Computed values

Ba2Ag5LaSe5S (Cm) by SevenNet-0 (machine-learned potential) -> lowest optical phonon frequency at Γ (imaginary shown as negative) 25.55 cm-1
alpha-cadmium diphosphide by PBEsol -> lowest optical phonon frequency at Γ (imaginary shown as negative) 56.19 cm-1
indium monochloride (Cmcm, no. 63) by rev-vdW-DF2 -> lowest optical phonon frequency at Γ (imaginary shown as negative) 28.34 cm-1
Cd3SbBr2Cl (Pm, no. 6) by r2SCAN -> lowest optical phonon frequency at Γ (imaginary shown as negative) 26.29 cm-1
YNi4Cu (F-43m, no. 216) by PBEsol -> lowest optical phonon frequency at Γ (imaginary shown as negative) 110.9 cm-1
AuO2F6 (P-1, no. 2), at 3 GPa by HSE06+D3(BJ) -> lowest optical phonon frequency at Γ (imaginary shown as negative) 100.4 cm-1
SiBr2Cl (C2/m, no. 12), at 1.5 GPa by rVV10 -> lowest optical phonon frequency at Γ (imaginary shown as negative) 31.35 cm-1
TaRhRu2 (I-4m2, no. 119) by PBEsol -> lowest optical phonon frequency at Γ (imaginary shown as negative) 141.3 cm-1, ρ_ph(300 K) in the ab plane 18.23 μΩ·cm, ρ_ph(300 K) along c 18.51 μΩ·cm, electron mean free path at 300 K 4.601 nm
cubic gallium mononitride, +1.5% shear, axes [110] and [001] by r2SCAN -> lowest optical phonon frequency at Γ (imaginary shown as negative) 541.4 cm-1, one-third of the trace of the high-frequency dielectric tensor 5.507, n_∞ (orientational average) 2.347 [measured: unstrained GaN (zinc blende, F-43m): electronic permittivity = 5.35 (single crystal, 300 K); unstrained GaN (zincblende, F-43m): refractive index = 2.25 (at 1550 nm)]
BaHgIn3 (I-4m2, no. 119) by MACE-MPA-0 (machine-learned potential) -> lowest optical phonon frequency at Γ (imaginary shown as negative) 17.48 cm-1
W3S8O (Cmmm, no. 65), at 2 GPa by HSE06 -> lowest optical phonon frequency at Γ (imaginary shown as negative) -525.0 cm-1
LiNi2P2 (I4/mmm, no. 139), +4.5% (001) biaxial strain, out-of-plane dimension fixed by r2SCAN -> lowest optical phonon frequency at Γ (imaginary shown as negative) 126.3 cm-1
LiZn2AlO4 (I-42m) by rigid-ion Morse (force field) -> lowest optical phonon frequency at Γ (imaginary shown as negative) 203.4 cm-1
Sn2Te5 (C2/m, no. 12) by HSE06 -> lowest optical phonon frequency at Γ (imaginary shown as negative) -26.63 cm-1
GeCdSn2SbAs3 (Cm) by PET-OMat-S (machine-learned potential) -> lowest optical phonon frequency at Γ (imaginary shown as negative) 42.21 cm-1
Al3GaS3Se3 (R3, no. 146) by SevenNet-l3i5 (machine-learned potential) -> lowest optical phonon frequency at Γ (imaginary shown as negative) 91.05 cm-1
ZnMnF6 (R-3, no. 148), at the lattice parameters of ZnIrF6 by MACE-MPA-0 (machine-learned potential) -> lowest optical phonon frequency at Γ (imaginary shown as negative) 81.70 cm-1
chalcopyrite magnesium silicon arsenide (I-42d, no. 122), biaxially strained by +1.6% in the (100) plane by PBEsol -> lowest optical phonon frequency at Γ (imaginary shown as negative) 71.42 cm-1, average lattice thermal conductivity at 300 K 12.80 W/m·K, κ_L perpendicular to c at 300 K 12.83 W/m·K, κ_L along the c axis at 300 K 12.76 W/m·K, isotropic average of the lattice thermal conductivity tensor at 300 K in the absence of isotopic disorder 12.93 W/m·K
SrZn2Al2 (I4/mmm, no. 139) by WC -> lowest optical phonon frequency at Γ (imaginary shown as negative) 121.1 cm-1
CaGe4O9 (C2, no. 5), +1% (010) biaxial strain, out-of-plane dimension fixed by PBEsol -> lowest optical phonon frequency at Γ (imaginary shown as negative) 92.59 cm-1, one-third of the trace of the high-frequency dielectric tensor 3.604, n_∞ (orientational average) 1.899
zinc telluride (P3m1, no. 156) by PBEsol -> lowest optical phonon frequency at Γ (imaginary shown as negative) 17.15 cm-1
GeSb2Se2Te2 (R-3m), -1% biaxial strain in the (10-10) plane by PET-OMat-S (machine-learned potential) -> lowest optical phonon frequency at Γ (imaginary shown as negative) 17.57 cm-1
Mg2HgZn2Te5 (R3m, no. 160) by PBEsol -> lowest optical phonon frequency at Γ (imaginary shown as negative) 16.63 cm-1
Hf2ZrSnSe8 (P3m1), +2.4% shear strain between [11-20] and [0001] by rVV10 -> lowest optical phonon frequency at Γ (imaginary shown as negative) 13.44 cm-1